Within LDA, InAlO3 in R3m (+0.8% uniaxial strain along [0001]) is found to have an E_strained − E_unstrained of 0.573 meV atom⁻¹ and an applied uniaxial stress (σ > 0 for tension) of 2.150 GPa.
Pb4S3Se in R-3m, No. 166 (-0.8% uniaxial strain along [0001]) was studied in PBE, where its E_strained − E_unstrained equals 0.285 meV atom⁻¹ and its applied uniaxial stress (σ > 0 for tension) equals -0.407 GPa.
Within SevenNet-l3i5+D3(BJ) (machine-learned potential), Cu10Hg2Sb4S13 in I-42m, No. 121 (+2% biaxial strain in the (001) plane) is found to have an E_strained − E_unstrained of 2.763 meV atom⁻¹ and a mean biaxial stress (tension positive) of 1.145 GPa.
NaCsGeCl6 in F-43m, No. 216 (-0.8% biaxial strain in the (110) plane) was studied in CHGNet 0.3.0 (machine-learned potential), where its E_strained − E_unstrained equals -0.727 meV atom⁻¹ and its mean biaxial stress (tension positive) equals -0.137 GPa.
Within non-SCC DFTB+LJ (tight binding), a nanosheet of BN (-1.2% uniaxial strain along a shortest lattice vector) is found to have an E_strained − E_unstrained of 3.524 meV atom⁻¹ and a 2D uniaxial stress σ (positive in tension) of -3.455 N/m.
ScIn3Al2N6 in P3m1 (+4.5% uniaxial strain along [0001], other dimensions held) was studied in PBEsol, where its E_strained − E_unstrained equals 21.86 meV atom⁻¹ and its applied uniaxial stress (σ > 0 for tension) equals 11.49 GPa.
Ga5AlP5As in Cm, No. 8 (+0.5% biaxial strain in the (001) plane) was studied in GFN1-xTB (tight binding), where its E_strained − E_unstrained equals 0.372 meV atom⁻¹ and its mean biaxial stress (tension positive) equals 0.519 GPa.
ScAl3N4 in Pm-3m, No. 221 (+3% uniaxial strain along [110], other dimensions held) was studied in PBE, where its E_strained − E_unstrained equals 12.56 meV atom⁻¹ and its applied uniaxial stress (σ > 0 for tension) equals 13.85 GPa.
Within MACE-MPA-0 (machine-learned potential), a nanosheet of VSnS2Se2 (+1.5% uniaxial strain in its plane, at right angles to a shortest lattice vector, other dimensions held) is found to have an E_strained − E_unstrained of 1.377 meV atom⁻¹ and a 2D uniaxial stress σ (positive in tension) of 0.742 N/m.
Within MACE-MPA-0 (machine-learned potential), LaYCu2Sb4 in P4mm, No. 99 (+2.4% uniaxial strain along [100], other dimensions held) is found to have an E_strained − E_unstrained of 4.754 meV atom⁻¹ and an applied uniaxial stress (σ > 0 for tension) of 2.569 GPa.
CdZnO2 in P3m1, No. 156 (+1.5% biaxial strain in the (0001) plane) was studied in MACE-MPA-0 (machine-learned potential), where its E_strained − E_unstrained equals 2.857 meV atom⁻¹ and its mean biaxial stress (tension positive) equals 2.056 GPa.
spinel Ni2GeO4 (-0.8% biaxial strain in the (001) plane) was studied in PET-OMat-S (machine-learned potential), where its E_strained − E_unstrained equals 1.157 meV atom⁻¹ and its mean biaxial stress (tension positive) equals -2.199 GPa.
Within Tersoff (force field), SiGe in Pmma (-2.4% biaxial strain in the (100) plane) is found to have an E_strained − E_unstrained of 14.95 meV atom⁻¹ and a mean biaxial stress (tension positive) of -4.851 GPa.
Within PBEsol, GeSi3O8 in C2/m (+1% biaxial strain in the (100) plane, other dimensions held) (remark: doubtful) is found to have an E_strained − E_unstrained of 3.248 meV atom⁻¹.
Within r²SCAN+D3(BJ), TaNb2VO10 in Pm, No. 6 (-1.5% uniaxial strain along [100]) is found to have an E_strained − E_unstrained of 1.524 meV atom⁻¹ and an applied uniaxial stress (σ > 0 for tension) of -2.738 GPa.
Li6S2HI in C2 (-3% biaxial strain in the (001) plane) was studied in MACE-MPA-0 (machine-learned potential), where its E_strained − E_unstrained equals 5.354 meV atom⁻¹ and its mean biaxial stress (tension positive) equals -1.550 GPa.
Within PET-MAD-S 1.6 (machine-learned potential), HfWCSi in R3m, No. 160 (+0.8% biaxial strain in the (0001) plane) is found to have an E_strained − E_unstrained of 1.693 meV atom⁻¹ and a mean biaxial stress (tension positive) of 2.405 GPa.
Within SevenNet-0 (machine-learned potential), SrBiO2I in Cmcm, No. 63 (-0.5% biaxial strain in the (010) plane) is found to have an E_strained − E_unstrained of 0.367 meV atom⁻¹ and a mean biaxial stress (tension positive) of -0.490 GPa.
InGaAl2As2Sb2 in Pm, No. 6 (+1.2% biaxial strain in the (001) plane) was studied in SevenNet-l3i5 (machine-learned potential), where its E_strained − E_unstrained equals 2.126 meV atom⁻¹ and its mean biaxial stress (tension positive) equals 0.997 GPa.
Within PBEsol, GeSi4 in R3m, No. 160 (+1% biaxial strain in the (10-10) plane) is found to have an E_strained − E_unstrained of 2.381 meV atom⁻¹ and a mean biaxial stress (tension positive) of 1.885 GPa.
Within MACE-MPA-0 (machine-learned potential), ScNbO4 in Cmmm, No. 65 (-0.75% uniaxial strain along [100]) is found to have an E_strained − E_unstrained of 0.844 meV atom⁻¹ and an applied uniaxial stress (σ > 0 for tension) of -2.925 GPa.
YSc2InN4 in P2/m, No. 10 (-0.5% uniaxial strain along [001]) was studied in PET-MAD-S 1.6 (machine-learned potential), where its E_strained − E_unstrained equals 0.271 meV atom⁻¹ and its applied uniaxial stress (σ > 0 for tension) equals -1.468 GPa.
Within PBEsol, Ge5SiN8 in I-4 (-1% biaxial strain in the (001) plane) is found to have an E_strained − E_unstrained of 1.747 meV atom⁻¹ and a mean biaxial stress (tension positive) of -2.539 GPa.
Within PET-OMAD-S+D3(BJ) (machine-learned potential), Cd2Hg2Cl3I5 in Pmm2, No. 25 (+1% biaxial strain in the (001) plane) (remark: doubtful: it relaxed to a cell whose proportions differ from the given one's by over 8%) is found to have an E_strained − E_unstrained of 0.214 meV atom⁻¹ and a mean biaxial stress (tension positive) of 0.106 GPa.